Calculations on the reaction O-AlEt2* + NH3 → O-AlEt(NH2)* + C2H6 (co-reactant's ligand exchange; following O-H* + AlEt3 → O-AlEt2* + C2H6; the grafted Al is bonded to one O and one OH of the surface) on α-cristobalite SiO2(101) with 4.9 single silanols per nm² (1.63 nm² cell) with HSE06-D3(BJ)//r2SCAN+rVV10 (remark: r2SCAN+rVV10 missed its lab check on barriers) yield an activation energy from the adsorbed state of 0.87 eV, an apparent activation energy (TS relative to the separated reactants) of -0.22 eV and a reverse barrier from the adsorbed products of 0.64 eV.